Calculated properties

[DFT (r2SCAN)] c-BN, Ru diffusing interstitially, path: the lowest for long-range travel, charge +2 (remark: not checked against measurements): activation barrier for hopping = 3.66 eV, activation volume for migration (positive when the barrier increases with pressure) = -1.6 Å^3, strain derivative of the migration barrier for biaxial strain in the (001) plane (tensile positive), minimum over orientations = -53 meV/%, strain derivative of the migration barrier for biaxial strain in the (001) plane (tensile positive), maximum over orientations = 133 meV/%, min. dE_m/dε over orientations (uniaxial stress ∥ [110], tensile ε > 0) = -78 meV/%, maximum strain derivative of the migration barrier over orientations, uniaxial stress along [110] (tensile strain positive) = 110 meV/%
[r2SCAN+rVV10] Si28B24N54C8H10 model of amorphous SiBCN with 8 at.% hydrogen, reaction Si-C + NH3 → Si-NH2 + H-C of one molecule with one Si-C bond, at a typical Si–C linkage of 1.88 Å, target Si bonded to 3 N and 1 C, leaving C to 1 B and 3 Si, with Si–C–X angles of 77°, 99° and 115° (remark: this method missed its lab check on reaction energies; the glass is a bond-switching model; this glass's gap and easiest reactions may be those of defects; counted from a lower form of the glass): Gibbs energy of reaction Δ_rG (25 °C, all partial pressures 1 bar) = 0.49 eV, Gibbs energy of reaction Δ_rG (400 °C, all partial pressures 1 bar) = 1.12 eV, Gibbs energy of reaction Δ_rG (900 °C, all partial pressures 1 bar) = 1.91 eV
[rev-vdW-DF2] Ta(NH2)I* dissociation to Ta(NH)I* + H* over ε-TaN(10-11) with N termination: N-H bond length in the transition state (breaking bond) = 1.43 Å, magnitude of the imaginary frequency at the transition state in the rigid-slab approximation = 1308 cm-1, net Bader charge of the adsorbate at the transition state = 0.01 e, ZPE difference between transition state and initial state = -0.20 eV
[r2SCAN+rVV10] amorphous HfO2 with 6.7 OH per nm², reaction C2H5O* + H* → EtOH at a full inhibitor layer of ethanol (bound by EtOH + OH* → C2H5O* + H2O; 5.9 per nm²), 1.19 nm² cell (remark: one patch of a glass that a learned potential made): transition-state Bader charge of the reacting Hf atom = 2.71 e, transition-state Bader charge of the reacting H atom = 0.62 e
[DFT-PBEsol] polar orthorhombic (Pca21) HfO2 with Ca on 3.12% of the cation sites and compensating vacancies on 1.56% of the O sites, clamped to the polar phase's (111) plane at -2% biaxial strain, in its own lowest orientation, one quasi-random Hf31CaO63 cell (remark: not checked against measurements): calculated electronic band gap (counting any defect levels) = 3.68 eV
[B2GP-PLYP-D3(BJ)//ωB97X-D3(BJ)] dissociation of CH2FCF3 into CF3CHF and H in the gas phase, parent molecule: 1,1,1,2-tetrafluoroethane (remark: not checked against measurements): D_0 = 4.24 eV
[ωB97M-V//ωB97X-D3(BJ)] MnOF⁻ formation by gas-phase elimination of atomic F from MnOF2⁻ (remark: not checked against measurements; the double hybrid and the other functionals disagree): dissociation energy D_0 = 4.83 eV
[PBEsol ΔSCF on HSE06 geometries] SiO2 on Si(001) (model 2), Si atom (bonded to 1 O at 1.66 Å and 3 Si at 2.34 to 2.46 Å; 2.9 Å from the defect's centre; 2.0 Å into the Si from the interface) at interstitial H (charge 0; spin moment 1 μB; 0.1 Å into the Si from the interface) in a stack (remark: atoms' shifts narrowly missed their lab check; one small model of the interface; the frozen core made Si's shifts 12% too large in test molecules): contribution of initial-state effects to the silicon 2p XPS shift compared with the same atom without the defect = -0.01 eV, Si 2p chemical shift due to final-state effects, relative to the same atom in the defect-free system = -0.03 eV
[DFT (r2SCAN)] InGaZnO4 in a low-density amorphous state at 5.24 g/cm³, O atom (bonded to 1 In and 3 Zn; 2.81 Å from the defect) at an O vacancy (charge +2; the missing O was bonded to 1 In, 1 Ga and 1 Zn; nearest metals In at 1.8 Å, Zn at 2.1 Å, Ga at 2.5 Å, Zn at 2.8 Å and Zn at 3.1 Å) (remark: such values missed their lab check; a learned potential made the glass; includes a lasting rearrangement of the glass): ¹⁷O NMR quadrupolar coupling parameter C_Q = 1.78 MHz, asymmetry parameter of the nuclear quadrupole interaction = 0.73
[DFT (r2SCAN)] non-crystalline In–Ga–Zn oxide with [In]:[Ga]:[Zn] = 5:1:6, O atom (bonded to 1 In, 1 Ga and 1 Zn; to 2 In, 1 Ga and 1 Zn without the defect; 2.53 Å from the defect) at an O vacancy (charge 0; the missing O was bonded to 2 In and 1 Ga; nearest metals Ga at 1.5 Å, In at 1.8 Å, Zn at 3.2 Å, In at 3.3 Å and Zn at 3.4 Å) (remark: such values missed their lab check; a learned potential made the glass; includes a lasting rearrangement of the glass): ¹⁷O NMR quadrupolar coupling parameter C_Q = 4.63 MHz, asymmetry parameter of the nuclear quadrupole interaction = 0.35
[ωB97M-V/SMD//B3LYP-D4 with 12 explicit outer waters] aqueous [SnF5(OH)]²⁻, octahedral, singlet: summed IAO partial charge of the outer waters = -0.36 e
[PBE0-D3(BJ)/SMD//B3LYP-D4] transformation of H3PO4 plus Si(OH)3(OBF2) into P(O)(OH)2(OBF2) plus Si(OH)4 under aqueous conditions, 1 M in pure H2O, no dissociation, no explicit solvent waters (remark: checked against only a few measurements): Gibbs free energy of reaction at 25 °C = 18.5 kJ/mol
[optB88-vdW//rev-vdW-DF2] an adlayer of atomic Si on Si-terminated Mo5Si3(110), 1.01 nm² cell (remark: not checked against measurements; lies above a mixture of thinner and denser layers in rev-vdW-DF2): mean formation energy per adsorbate at 9.9 per nm², against SiH4(g) and H2(g) = -0.09 eV
[LAK with a full core hole on r2SCAN geometries] non-crystalline In–Ga–Zn oxide with [In]:[Ga]:[Zn] = 1:1:2, O atom (neighbours Zn at 1.85 Å (which has 3 O), Zn at 2.01 Å (4 O), Zn at 2.02 Å (4 O), In at 2.24 Å (6 O)), melt-quench model no. 1, without defects, 1 eV smearing, energy calibration from the experimental ZnO peak position (remark: not checked against measurements; a learned potential made the glass): peak absorption cross section at the oxygen K edge (1st peak out of 4) = 0.89 Mb, maximum cross-section σ_max of O K-edge absorption peak 2 of 4 = 0.71 Mb, O K-edge XANES peak cross-section (peak 3 of 4) = 0.69 Mb, oxygen K-edge X-ray absorption cross section at peak 4 of 4 = 0.32 Mb
[transition-state theory on rev-vdW-DF2//r2SCAN+rVV10] clean (100) surface of TiN, reaction MoOF4 → MoOF3* + F* at a full inhibitor layer of acetic acid (bound by AcOH → C2H3O2* + ½ H2; 5.6 per nm²), cell footprint 1.78 nm², gas pressure set to 10 Pa (remark: not checked against measurements; each molecule is taken to wait as the bound ion; from a constrained structure, not a true saddle; its electronic state is in doubt; the adsorbed precursor is ionized, so this holds only at about one per cell; the inhibitors move aside, over an unknown barrier; with estimated vibrations): log10 of the rate constant from the adsorbed state in s⁻¹ at 400 °C = 1.4
[DFT (r2SCAN)] interstitial H near the GeO2/Ge(001) interface, within amorphous GeO2, 1.7 Å off interface 1, attached to 1 O in charge state q = +1, to 1 H in charge state q = -1 (remark: one site in one model; one charge is only metastable; its rebonding leaves an atom further out short of a bond; the defect moves or rebonds away from this site; the H stays a proton, with its electrons on the stack's own atoms; its depth differs with its charge; the same calculation in HSE06 missed its lab check): Fermi energy relative to the Ge VBM at which charge states 0 and -1 are equally stable = -0.10 eV